Simulation summary

| crystal | case | theory | remark | result |
|---|---|---|---|---|
| isolated neutral Cu–Os atom pair | lowest state identified, spin-unrestricted SCF | scalar-relativistic Hartree-Fock | unlike r2SCAN's | net number of unpaired spins (1.8 Å apart) 5; net number of unpaired spins (2 Å apart) 5; net number of unpaired spins (2.2 Å apart) 5 |
| isolated neutral Be–B atom pair | lowest state identified, spin-unrestricted SCF | scalar-relativistic r2SCAN | - | net number of unpaired spins (0.05 Å apart) 1; net number of unpaired spins (0.07 Å apart) 1; net number of unpaired spins (0.1 Å apart) 1; net number of unpaired spins (0.125 Å apart) 1; net number of unpaired spins (0.15 Å apart) 1; net number of unpaired spins (0.2 Å apart) 1 |
| isolated neutral As–La atom pair | lowest state identified, spin-unrestricted SCF | scalar-relativistic Hartree-Fock | unlike r2SCAN's | net number of unpaired spins (0.7 Å apart) 6; net number of unpaired spins (1.6 Å apart) 2; net number of unpaired spins (1.8 Å apart) 2; net number of unpaired spins (2 Å apart) 2; net number of unpaired spins (2.2 Å apart) 2 |
| isolated neutral Ne–Cs atom pair | lowest state identified, spin-unrestricted SCF | scalar-relativistic r2SCAN | spin-contaminated, so the true ground state's may differ | net number of unpaired spins (0.6 Å apart) 1 |
| isolated neutral Ar–Ar atom pair | lowest state identified, spin-unrestricted SCF | scalar-relativistic MP2 | unlike r2SCAN's | net number of unpaired spins (1.4 Å apart) 0.00 |
| isolated neutral Sb–Xe atom pair | lowest state identified, spin-unrestricted SCF | scalar-relativistic r2SCAN | - | net number of unpaired spins (3.75 Å apart) 3; net number of unpaired spins (4 Å apart) 3 |
| isolated neutral Sb–Re atom pair | lowest state identified, spin-unrestricted SCF | scalar-relativistic CCSD(T) | less sure, as one determinant describes the pair poorly; unlike r2SCAN's | net number of unpaired spins (2.4 Å apart) 2 |
| isolated neutral V–W atom pair | lowest state identified, spin-unrestricted SCF | scalar-relativistic r2SCAN | - | net number of unpaired spins (0.3 Å apart) 3; net number of unpaired spins (0.35 Å apart) 3; net number of unpaired spins (0.4 Å apart) 1; net number of unpaired spins (0.45 Å apart) 1; net number of unpaired spins (0.5 Å apart) 1; net number of unpaired spins (0.6 Å apart) 1 |
| isolated neutral Cr–In atom pair | lowest state identified, spin-unrestricted SCF | scalar-relativistic CCSD(T) | unlike r2SCAN's | net number of unpaired spins (0.3 Å apart) 1; net number of unpaired spins (1.4 Å apart) 7; net number of unpaired spins (1.6 Å apart) 3 |
| isolated neutral Be–Ti atom pair | lowest state identified, spin-unrestricted SCF | scalar-relativistic r2SCAN | - | net number of unpaired spins (0.7 Å apart) 0.00; net number of unpaired spins (0.8 Å apart) 0.00; net number of unpaired spins (0.9 Å apart) 0.00; net number of unpaired spins (1 Å apart) 0.00; net number of unpaired spins (1.1 Å apart) 0.00; net number of unpaired spins (1.2 Å apart) 0.00 |
| isolated neutral Ti–Sn atom pair | lowest state identified, spin-unrestricted SCF | scalar-relativistic CCSD(T) | unlike r2SCAN's | net number of unpaired spins (0.5 Å apart) 4; net number of unpaired spins (2 Å apart) 0.00; net number of unpaired spins (2.4 Å apart) 0.00 |
| isolated neutral O–Mg atom pair | lowest state identified, spin-unrestricted SCF | scalar-relativistic r2SCAN | spin-contaminated, so the true ground state's may differ | net number of unpaired spins (1.5 Å apart) 0.00 |